First-principles data

Ca2RuBiO6 (C2/m, No. 12) by MS-B86bl => net spin moment 0.30 Bohr magnetons per atom
Fe5Mn3 (I4/mmm, No. 139) by BLYP => net spin moment 1.79 Bohr magnetons per atom
C6H6Cl6FeO9Ru2 (P-1, No. 2), under 1 GPa by DD-RSH-CAM => net spin moment 0.13 Bohr magnetons per atom
Ni2Fe2Co2Pd (Pm, No. 6), Pm chemical order, 46% hetero-pairs by DFT-PBEsol => net spin moment 1.44 Bohr magnetons per atom